formula & space group & case & method & remark & result \\
\hline
HfZr$_{2}$Pd & P4/mmm & neutral hafnium vacancy, relative to the pure elements, supercell of 32 atoms & r2SCAN meta-GGA & - & formation energy 2.92 eV \\
tetragonal triuranium silicide(101) surface & - & d$_{slab}$ = 9.7 Å & DFT (PBEsol) & - & surface energy 2.00 J/m² \\
MgNi$_{5}$ & - & (010) film, ≈11 Å thick, Ni → Pd substitution at the outermost Ni sites & r2SCAN meta-GGA & doubtful & work function 4.81 eV \\
Sc4CN & C2/m & (010) surface, 9.7 Å film & r2SCAN+D3(BJ) & - & density of states within about 0.2 eV of the Fermi level 0.745 states/eV per atom \\
MoN & Pm-3m & neutral N vacancy, 24-atom cell & DFT (PBEsol) & - & density of states within about 0.4 eV of the Fermi level 0.454 states/eV per atom \\
Pb2AsI & R3m & neutral As interstitial, 28-atom cell & r2SCAN meta-GGA & - & largest shift of a host atom 1.353 Å \\
rubidium(I) oxide & - & (10-10) film, ≈14 Å thick, Rb → Na substitution at the outermost Rb sites & HSE06 hybrid DFT & - & calculated smallest direct gap 1.144 eV \\
RhSn4 & I41/acd & (001) surface, 17.4 Å film & vdW-DF3-opt2 & doubtful & density of states within about 0.2 eV of the Fermi level 0.308 states/eV per atom \\
BaCoRhGe$_{2}$ & I-4m2 & - & DFT-LDA & doubtful: it includes the strain energy of another functional's geometry & formation energy -0.59 eV per atom \\
BaSr$_{5}$Ti$_{4}$O$_{14}$ & Cmmm & - & HSE06 hybrid DFT & - & energy of mixing from Sr3Ti2O7 and Ba3Ti2O7 in the I4/mmm structure 3.065 meV/atom \\
Na$_{2}$TlAs & P2$_{1}$/m & substitutional lead impurity at the sodium site (next to 4 As, 5 Na and 3 Tl), substituted fraction x = 1/24 & r2SCAN meta-GGA & - & substitution energy 1.25 eV \\
MnNi$_{3}$Sn$_{8}$ & P422 & - & r2SCAN meta-GGA & - & density 8.400 g/cm³; mean distance to the nearest neighbour 2.748 Å; lattice constant a 6.480 Å; lattice constant c 5.558 Å; mean distance from Ni to its 10 nearest neighbours 2.773 Å; mean distance from Mn to its 10 nearest neighbours 2.826 Å \\
Ti$_{3}$Ru$_{4}$Al(100) surface & I4/mmm & d$_{slab}$ = 10.7 Å & HSE06 hybrid DFT & doubtful: it includes the strain energy of another functional's geometry & surface energy 2.91 J/m² \\
Sc$_{2}$SbSe & Pmmn & - & r2SCAN meta-GGA & - & calculated band gap 0.00 eV \\
ScAl2CNO & R-3m & - & r2SCAN meta-GGA & - & lattice constant a 3.226 Å; lattice constant c 44.40 Å \\
Ni9GeSb2 & P4/mmm & - & HSE06 hybrid DFT & - & formation energy -0.18 eV per atom \\
Hf$_{4}$ZnN$_{2}$ & P2$_{1}$/m & neutral nitrogen self-interstitial, relative to the pure elements, supercell of 28 atoms & DFT (PBEsol) & - & formation energy -1.49 eV \\
U$_{2}$PN$_{2}$(11-20) surface & P-3m1 & d$_{slab}$ = 3.7 Å & LDA+SOC & doubtful: the cells may be in different spin or electronic states, so their differences needn't come from the stated change & magnetic moment 0.39 μB per atom \\
Ir$_{3}$Si & I4/mcm & substitutional germanium impurity at the silicon site, 25% Ge-doped & PBEsol+SOC & - & density of states within about 0.4 eV of the Fermi level 0.626 states/eV per atom \\
RbCuFCl2 & I4/mcm & - & r2SCAN meta-GGA & - & lattice constant a 7.434 Å; lattice constant c 7.798 Å; density 3.682 g/cm³; mean distance to the nearest neighbour 2.329 Å; shortest distance between two atoms 1.950 Å \\
YAuO & P4/nmm & substitutional tantalum impurity at the yttrium site, substituted fraction x = 1/8 & r2SCAN+SOC & - & calculated gap between filled and empty levels 0.000 eV \\
LuAu$_{3}$(100) surface & Pmmn & d$_{slab}$ = 7.4 Å & BEEF-vdW & doubtful: it includes the strain energy of another functional's geometry & surface energy 0.90 J/m² \\
Mg$_{6}$LaIn$_{2}$ & P4/mmm & neutral indium vacancy, relative to the pure elements, supercell of 36 atoms & r2SCAN meta-GGA & - & formation energy 1.29 eV \\
Sr2WAgO6 & C2/m & neutral O vacancy (next to 1 W), 30-atom cell & DFT (PBEsol) & - & density of states within about 0.4 eV of the Fermi level 0.129 states/eV per atom \\